Calculated properties

Compound & Symmetry & Case & Method & Remark & Result \\
\hline
monoclinic HfO2 & P21/c & interstitial H next to interstitial O & HSE06 hybrid DFT & - & metastable transition level above valence band (0/-1) 1.61 eV; metastable transition level below conduction band (0/-1) 4.11 eV; metastable transition level above valence band (-2/-3) 3.44 eV; metastable transition level below conduction band (-2/-3) 2.28 eV \\
tetragonal Er5Ir4Si10 & P4/mbm & 193Ir Mössbauer spectrum & r2SCAN meta-GGA & - & quadrupole splitting (Ir) -1.33 mm/s; field gradient Vzz (Ir) -8.27 ×10²¹ V/m²; field gradient's asymmetry (Ir) 0.53 \\
amorphous O60Sr20Ti20 & - & vacancy on the O site & HSE06 hybrid DFT & this method missed its lab check; a learned potential made the glass; only 2 of 6 sites gave a value & standard deviation over sites of the vertical level above valence band (charge -1 to 0) 0.09 eV \\
orthorhombic IrLa & Cmcm & 193Ir Mössbauer spectrum & r2SCAN meta-GGA & - & quadrupole splitting (Ir) 2.89 mm/s; field gradient Vzz (Ir) 18.7 ×10²¹ V/m²; field gradient's asymmetry (Ir) 0.17 \\
orthorhombic CsF7Yb2 & Cmmm & - & r2SCAN meta-GGA & - & site moments (Yb) 0.97 μB \\
tetragonal AuIrNbZn & P4mm & - & r2SCAN meta-GGA & - & quadrupole coupling size (Ir) 193 MHz; highest NQR line (Ir) 96.5 MHz; field gradient Vzz (Au) -7.23 ×10²¹ V/m²; field gradient's asymmetry (Au) 0.00; quadrupole coupling size (Au) 95.7 MHz; highest NQR line (Au) 47.8 MHz \\
tetragonal CrMnRuSi & I-4m2 & - & r2SCAN meta-GGA & - & field gradient Vzz (Si) -0.22 ×10²¹ V/m²; field gradient's asymmetry (Si) 0.00 \\
Heusler AlPd2Sc & - & neutral vacancy on the Al sublattice, Al-rich & r2SCAN meta-GGA & ends as Pd on Al's site beside a vacancy of Pd & change of net moment 0.0 μB \\
Hf6NiGa2 & P-62m & neutral Ga vacancy, Ga-rich & r2SCAN meta-GGA & ends as Ni on Ga's site, 4.8 Å from a vacancy of Ni & formation energy 3.0 eV \\
tetragonal AlCo2Ir2Mn2Si & P-4m2 & - & r2SCAN meta-GGA & - & field gradient Vzz (Ir) -1.85 ×10²¹ V/m²; field gradient's asymmetry (Ir) 0.94 \\
LaCeGeI2 & P3m1 & - & r²SCAN+rVV10 & - & mean Bader charge (La) 1.64 e; mean Bader charge (Ce) 1.61 e; mean Bader charge (Ge) -1.89 e; mean Bader charge (I) -0.68 e \\
monoclinic CdCuGaS3 & Cm & - & r2SCAN meta-GGA & - & rms displacement at 298 K (Ga, a) 0.097 Å; rms displacement at 298 K (Ga, b) 0.099 Å; rms displacement at 298 K (Ga, c) 0.100 Å; rms displacement at 298 K (S, a) 0.098 Å; rms displacement at 298 K (S, b) 0.101 Å; rms displacement at 298 K (S, c) 0.099 Å \\
monoclinic HgRb2STe & P21/m & - & r²SCAN+rVV10 & - & field gradient Vzz (Hg) 57.2 ×10²¹ V/m²; field gradient's asymmetry (Hg) 0.53; quadrupole coupling size (Hg) 535 MHz; highest NQR line (Hg) 280 MHz \\
orthorhombic AgS2Sb & Pnma & - & r²SCAN+rVV10 & - & isochoric heat capacity (50 K) 39.2 J/(mol K); isochoric heat capacity (100 K) 65.6 J/(mol K); isochoric heat capacity (200 K) 87.2 J/(mol K); isochoric heat capacity (298 K) 93.6 J/(mol K); isochoric heat capacity (600 K) 98.0 J/(mol K); isochoric heat capacity (1000 K) 99.2 J/(mol K) \\
Cs2PaSnTe4 & P2/m & - & r²SCAN+rVV10 & - & energy above hull 15 meV/atom \\
cubic GaPtTa & F-43m & vacancy on the Ga sublattice & DD-RSH-CAM & further charges may be stable & transition level above valence band (-2/-3) 0.81 eV; transition level below conduction band (-2/-3) 0.44 eV \\
trigonal Br6HgKRu & P312 & - & r²SCAN + SOC & - & orbital moments (spins along [−0.04 0 1], Ru) 0.020 μB; orbital moments (spins along [−0.04 0 1], Br) 0.001 μB; orbital moments (spins along [1 0 0.05], Ru) 0.157 μB; orbital moments (spins along [1 0 0.05], Br) 0.004 μB \\
Mg3Pt4Cu & P4/mmm & - & r2SCAN meta-GGA & - & field gradient Vzz (Pt) 19.6 ×10²¹ V/m²; field gradient's asymmetry (Pt) 0.40 \\
tetragonal Au2GaZr & I4/mmm & 197Au Mössbauer spectrum & r2SCAN meta-GGA & - & quadrupole splitting (Au) -0.13 mm/s; field gradient Vzz (Au) -1.27 ×10²¹ V/m²; field gradient's asymmetry (Au) 0.00 \\
rhombohedral BiSb & R3m & - & r²SCAN+rVV10 & - & energy above hull 0.0 meV/atom; formation energy with spin-orbit coupling 0.023 eV/atom \\
1T-HfS2 & P-3m1 & V on Hf's site, in the growth that favours it most & r²SCAN+rVV10 with HSE06 band edges & - & formation energy with Fermi level at valence band top (charge +1) 0.45 eV; formation energy with Fermi level at valence band top (charge 0) 0.75 eV \\
monoclinic OSb2Se2 & C2/m & - & r²SCAN+rVV10 & - & rms displacement at 298 K (Se, a) 0.111 Å; rms displacement at 298 K (Se, b) 0.105 Å; rms displacement at 298 K (Se, c) 0.113 Å \\